Calculated properties

formula & space group & functional & largest atomic moment [μB] & magnetisation [T] & size of the spin polarisation at Fermi level [%] & lead of parallel spins over the best other order [meV per magnetic atom] \\
\hline
orthorhombic TlCuOF & #24 & r²SCAN+rVV10 & 0.55 & 0.19 & 100 & 6 \\
monoclinic YMnPd & #12 & DFT-r2SCAN & 4.12 & 0.00 & 0.0 & -12 \\